Simulation summary

DFT (r2SCAN) run on orthorhombic Ni3Co4 (110) surface (Immm), 6.0 Å thick layer finished: magnetization M = 1.39 μB per atom
HISS run on AmP (Fm-3m), (110) surface, 11.9 Å film finished: magnetization M = 3.00 μB per atom